DFT results

Task: estimate the r2SCAN, with a whole hole result for UTaC2 (space group R-3m) (element: C, hole: whole) (remark: may be 1 to 2 eV off in a magnet with no gap).
Answer: first inflection point of the C K-edge with a full core hole 282.2 eV, energy of the first absorption maximum at the carbon K edge in the full-core-hole (FCH) approximation 285.4 eV and position of the most intense feature in the carbon K-edge spectrum calculated with a full 1s hole 285.4 eV